First-principles data

r2SCAN on HSE06 geometries run on monoclinic HfO2 in P21/c, Al on Hf's site next to Y on Hf's site, charge -1, spin 1/2, about C1 symmetry, nucleus: O with 3 Hf at 2.10 to 2.15 Å and 1 O at 2.17 Å, 2.17 Å from the atom with the most spin (remark: this charge is never the stable one; in a test radical the isotropic part was over 25% off the all-electron value) finished: ¹⁷O isotropic hyperfine coupling constant = -89.6 MHz, A_dip(¹⁷O) (A∥ = A_iso + 2A_dip) = -69.9 MHz
PBEsol on HSE06 geometries run on theta-aluminium oxide in C2/m, H–Hf defect pair (H_{i}–Hf_{Al}), charge -1, spin 1/2, on the Al site with 6 O at a mean 1.93 Å, about Cs symmetry, nucleus: O with 2 Al at 1.75 Å and 1 Hf at 2.16 Å, 2.16 Å from the atom with the most spin finished: ¹⁷O isotropic hyperfine coupling constant = -29.6 MHz, A_dip(¹⁷O) (A∥ = A_iso + 2A_dip) = -2.37 MHz, ¹⁷O quadrupole coupling constant = 3.32 MHz, spin density integrated over the atom's Voronoi cell = 0.027 electrons
DFT-HSE06 run on baddeleyite (zirconium oxide), Ta–Al defect pair (Ta_{Zr}–Al_{Zr}), charge -1, spin 1/2, about C1 symmetry, nucleus: O with 1 Ta at 2.02 Å and 2 Zr at 2.12 to 2.14 Å, 2.02 Å from the atom with the most spin finished: ¹⁷O isotropic hyperfine coupling constant = 3.25 MHz, A_dip(¹⁷O) (A∥ = A_iso + 2A_dip) = -2.68 MHz, ¹⁷O quadrupole coupling constant = -1.49 MHz, quadrupolar asymmetry parameter ηQ = 0.46, spin density integrated over the atom's Voronoi cell = 0.024 electrons